First-principles data

trigonal ZrS2 (zirconium sulfide) in P-3m1, No. 164, cleavage fracture on (0001) planes, 1T polytype, cleaved between atomic planes 2.97 Å apart, S-terminated on both sides
functional: r2SCAN+rVV10
remark: on a k-mesh that may miss the band edges
computed band gap (at a rigid opening of 0.15 Å): 1.21 eV
computed band gap (at a rigid opening of 0.3 Å): 1.24 eV
computed band gap (at a rigid opening of 0.45 Å): 1.27 eV
computed band gap (at a rigid opening of 0.6 Å): 1.29 eV
computed band gap (at a rigid opening of 0.64 Å): 1.30 eV
computed band gap (at a rigid opening of 0.8 Å): 1.32 eV

cubic AlP (aluminum phosphide) in F-43m, No. 216, shear plane (111), shear direction [11-2], remaining stresses zero
functional: HSE06 on r2SCAN geometries
remark: on a coarse k-mesh that may miss the band edges
band gap (at r2SCAN's highest stress): 0.00 eV

tetragonal TiO2 (titanium oxide) in P42/mnm, No. 136, rutile-type, (110)[001] shear, all other stress components relaxed
functional: DFT (r2SCAN)
remark: on a k-mesh that may miss the band edges; past the first instability in r2SCAN
computed band gap (at 3.5% shear strain): 2.20 eV
computed band gap (at 7% shear strain): 2.16 eV
computed band gap (at 10.5% shear strain): 2.11 eV
computed band gap (at 14% shear strain): 2.05 eV
computed band gap (at 17.5% shear strain): 1.93 eV
computed band gap (at 21% shear strain): 1.80 eV